An O atom (bonded to 4 In at 2.18 to 2.31 Å) (the higher in coupling of 2 such) in In2O3 (amorphous) (pristine, quenched model 4) was studied in LAK on r2SCAN geometries (remark: such values missed their lab check; a learned potential made the glass), where its electric quadrupole coupling constant C_Q of the O-17 nucleus equals 2.70 MHz.
Within r²SCAN, an O atom (bonded to 1 In, 1 Ga and 1 Zn; 2.76 Å from the defect) at an O vacancy holding two H (charge 0; as two H on metals; the missing O was bonded to 2 In, 1 Ga and 1 Zn; nearest metals Ga at 1.8 Å, In at 2.2 Å, In at 2.3 Å, Zn at 2.3 Å and In at 3.6 Å) in amorphous InGaZnO4 (cooled at 270 K/ps) (remark: such values missed their lab check; a learned potential made the glass) is found to have an electric quadrupole coupling constant C_Q of the O-17 nucleus of -2.56 MHz and an EFG asymmetry parameter η of 0.86.
Within HSE06 on r2SCAN geometries, an O atom (bonded to 3 In and 1 Ga; 3.51 Å from the defect) at an O vacancy holding one H (charge -1; as H on metal; the missing O was bonded to 3 In and 1 Ga; nearest metals Ga at 1.7 Å, In at 1.8 Å, In at 2.5 Å, Ga at 3.6 Å and Ga at 3.7 Å) in a-InGaO (In:Ga = 1:1) (remark: such values missed their lab check; a learned potential made the glass; metals trap two of the electrons, and in HSE06 such forms are almost never as stable as charge +1; the sign means little, as η is near 1) is found to have an electric quadrupole coupling constant C_Q of the O-17 nucleus of 1.70 MHz.
An O atom (bonded to 2 In and 1 Zn; 2.52 Å from the defect) at an O vacancy (charge 0; the missing O was bonded to 3 In; nearest metals In at 1.3 Å, In at 2.2 Å, In at 3.0 Å, Zn at 3.3 Å and In at 3.3 Å) in a-InGaZnO (In:Ga:Zn = 5:1:6) was studied in HSE06 on r2SCAN geometries (remark: such values missed their lab check; a learned potential made the glass; includes a lasting rearrangement of the glass), where its electric quadrupole coupling constant C_Q of the O-17 nucleus equals 5.29 MHz.
Within LAK on r2SCAN geometries, an O atom (neighbours Ga at 1.85 Å (which has 4 O), Zn at 1.90 Å (4 O), Ga at 2.09 Å (5 O); 3.48 Å from the defect) at an O vacancy (charge +2; the missing O was bonded to 3 Ga; nearest metals Ga at 1.7 Å, Ga at 1.9 Å, Zn at 3.1 Å, Zn at 3.3 Å and Ga at 3.4 Å) in amorphous In-Ga-Zn oxide (In:Ga:Zn = 1:3:2) (remark: such values missed their lab check; a learned potential made the glass; includes a lasting rearrangement of the glass) is found to have an electric quadrupole coupling constant C_Q of the O-17 nucleus of 3.85 MHz and an EFG asymmetry parameter η of 0.23.
An O atom (bonded to 2 Ga and 1 Zn at 1.81 to 2.12 Å) in a-InGaZnO (In:Ga:Zn = 1:1:2) (pristine, quenched model 4) was studied in LAK on r2SCAN geometries (remark: such values missed their lab check; a learned potential made the glass), where its electric quadrupole coupling constant C_Q of the O-17 nucleus equals -4.37 MHz.
Within LAK on r2SCAN geometries, an O atom (bonded to 3 In and 2 Zn; 3.06 Å from the defect) at interstitial H (charge +1; as a hydroxyl; nearest metals Zn at 2.4 Å, Zn at 2.4 Å, Zn at 2.6 Å, Zn at 2.7 Å and Zn at 2.7 Å) in amorphous In-Zn oxide (In:Zn = 1:5) (remark: such values missed their lab check; a learned potential made the glass) is found to have an electric quadrupole coupling constant C_Q of the O-17 nucleus of 2.82 MHz.
Within HSE06 on r2SCAN geometries, an O atom (bonded to 3 Ga at 1.85 to 1.95 Å) in Ga2O3 (amorphous) (pristine, quenched model 3) (remark: such values missed their lab check; a learned potential made the glass) is found to have an electric quadrupole coupling constant C_Q of the O-17 nucleus of 6.26 MHz.
Within LAK on r2SCAN geometries, an O atom (bonded to 1 In and 3 Zn; 3.51 Å from the defect) at an O vacancy (charge +2; the missing O was bonded to 2 In, 1 Ga and 1 Zn; nearest metals In at 2.2 Å, Ga at 2.3 Å, In at 2.3 Å, Zn at 2.9 Å and Zn at 3.4 Å) in amorphous In-Ga-Zn oxide (In:Ga:Zn = 2:1:3) (remark: such values missed their lab check; a learned potential made the glass; includes a lasting rearrangement of the glass) is found to have an electric quadrupole coupling constant C_Q of the O-17 nucleus of -1.69 MHz.
An O atom (neighbours Ga at 1.86 Å (which has 4 O), Ga at 1.98 Å (4 O), Zn at 2.06 Å (4 O), Zn at 2.08 Å (4 O); 3.01 Å from the defect) at an O vacancy (charge 0; the missing O was bonded to 2 Ga and 1 Zn; nearest metals Ga at 1.3 Å, Ga at 1.7 Å, Zn at 2.3 Å, Ga at 3.1 Å and Zn at 3.1 Å) in amorphous In-Ga-Zn oxide (In:Ga:Zn = 1:3:6) was studied in HSE06 on r2SCAN geometries (remark: such values missed their lab check; a learned potential made the glass), where its electric quadrupole coupling constant C_Q of the O-17 nucleus equals -3.48 MHz and its EFG asymmetry parameter η equals 0.20.
Within r2SCAN with semicore states, an O atom (bonded to 2 Ga and 1 Zn at 1.89 to 1.97 Å) in a-InGaZnO (In:Ga:Zn = 2:3:1) (pristine, quenched model 2) (remark: such values missed their lab check; a learned potential made the glass; the sign means little, as η is near 1) is found to have an electric quadrupole coupling constant C_Q of the O-17 nucleus of -4.54 MHz.
An O atom (bonded to 3 In and 1 Zn at 2.00 to 2.27 Å) in a-InGaZnO (In:Ga:Zn = 3:1:2) (pristine, quenched model 1) was studied in HSE06 on r2SCAN geometries (remark: such values missed their lab check; a learned potential made the glass), where its electric quadrupole coupling constant C_Q of the O-17 nucleus equals -1.88 MHz.
Within HSE06 on r2SCAN geometries, an O atom (bonded to 3 In; 3.85 Å from the defect) at an O vacancy (charge 0; the missing O was bonded to 2 In and 1 Ga; nearest metals In at 1.6 Å, In at 1.8 Å, In at 2.7 Å, Ga at 2.8 Å and Ga at 3.4 Å) in a-InGaZnO (In:Ga:Zn = 2:1:1) (remark: such values missed their lab check; a learned potential made the glass) is found to have an electric quadrupole coupling constant C_Q of the O-17 nucleus of 3.78 MHz.
Within HSE06 on r2SCAN geometries, an O atom (bonded to 2 In and 1 Zn; 3.41 Å from the defect) at interstitial H (charge -1; as H on metal; nearest metals Zn at 1.6 Å, In at 2.3 Å, In at 2.5 Å, Zn at 2.8 Å and In at 3.1 Å) in a-InZnO (In:Zn = 1:2) (remark: such values missed their lab check; a learned potential made the glass; the structure isn't a minimum in HSE06; usually not the lowest form at this charge; includes a lasting rearrangement of the glass) is found to have an electric quadrupole coupling constant C_Q of the O-17 nucleus of 4.81 MHz.
Within r²SCAN, an O atom (neighbours Ga at 1.87 Å (which has 4 O), Zn at 2.00 Å (5 O), Zn at 2.00 Å (3 O), Ga at 2.33 Å (5 O); H at 2.22 Å; 2.22 Å from the defect) at an O vacancy holding one H (charge -1; as H on metal; the missing O was bonded to 2 Ga and 1 Zn; nearest metals Ga at 1.3 Å, Ga at 2.0 Å, Zn at 2.1 Å, Ga at 3.1 Å and Ga at 3.3 Å) in a-GaZnO (Ga:Zn = 2:1) (remark: such values missed their lab check; a learned potential made the glass; metals trap two of the electrons, and in HSE06 such forms are almost never as stable as charge +1) is found to have an electric quadrupole coupling constant C_Q of the O-17 nucleus of 4.67 MHz and an EFG asymmetry parameter η of 0.51.
Within LAK on r2SCAN geometries, an O atom (bonded to 4 In at 2.14 to 2.24 Å) in a-InGaO (In:Ga = 3:1) (pristine, quenched model 1) (remark: such values missed their lab check; a learned potential made the glass) is found to have an electric quadrupole coupling constant C_Q of the O-17 nucleus of 2.07 MHz.
An O atom (bonded to 3 In and 1 Zn at 1.99 to 2.28 Å) (the lower in coupling of 2 such) in amorphous In-Ga-Zn oxide (In:Ga:Zn = 5:1:3) (defect-free, quenched sample 3) was studied in r²SCAN (remark: such values missed their lab check; a learned potential made the glass), where its electric quadrupole coupling constant C_Q of the O-17 nucleus equals -2.76 MHz and its EFG asymmetry parameter η equals 0.32.
An O atom (bonded to 2 In and 2 Ga; 2.45 Å from the defect) at an O vacancy holding one H (charge +1; as H on metal; the missing O was bonded to 1 In and 2 Ga; nearest metals Ga at 1.8 Å, In at 1.9 Å, Ga at 2.2 Å, Ga at 3.6 Å and Ga at 3.7 Å) in a-InGaZnO (In:Ga:Zn = 1:2:1) was studied in HSE06 on r2SCAN geometries (remark: such values missed their lab check; a learned potential made the glass; includes a lasting rearrangement of the glass; the sign means little, as η is near 1), where its electric quadrupole coupling constant C_Q of the O-17 nucleus equals -4.30 MHz.
Within LAK on r2SCAN geometries, an O atom (neighbours Zn at 1.96 Å (which has 4 O), Zn at 2.03 Å (4 O), In at 2.22 Å (4 O), In at 2.23 Å (5 O); 2.38 Å from the defect) at interstitial H (charge -1; as H on metal; nearest metals In at 1.9 Å, In at 2.0 Å, In at 2.7 Å, Zn at 2.9 Å and In at 3.2 Å) in a-InGaZnO (In:Ga:Zn = 3:1:1) (remark: such values missed their lab check; a learned potential made the glass; usually not the lowest form at this charge; includes a lasting rearrangement of the glass) is found to have an electric quadrupole coupling constant C_Q of the O-17 nucleus of -2.65 MHz and an EFG asymmetry parameter η of 0.60.